Computed values

Formula	Space group	Theory	Result
Zn2SiS4	No. 7	GGA-PBE	atomic volume 20.9 Å³/atom
Na2Cu7S8	R-3m	r²SCAN	ΔEf -0.47 eV per atom
Li9Ge2	No. 12	r²SCAN	ΔEf -0.29 eV per atom
FeTaO4	No. 14	r²SCAN+rVV10	current spin polarization P (maximized over direction) 0.0 %; maximum altermagnetic spin splitting 0.00 eV; average AM spin splitting 0.000 eV; stabilization energy of the best altermagnetic state over the best non-altermagnetic state -11.0 meV per magnetic atom
Ni2GaOF5	I41md	r²SCAN+U	maximum altermagnetic spin splitting 0.48 eV; average AM spin splitting 0.130 eV; stabilization energy of the best altermagnetic state over the best non-altermagnetic state 1.8 meV per magnetic atom
Hf3Ge2	P4/mbm	r²SCAN	ΔEf -0.76 eV per atom
Ga2SnBi2	No. 166	r²SCAN	atomic volume 32.9 Å³/atom
BaPt2Cu3	No. 191	r²SCAN	calculated band gap Eg 0.00 eV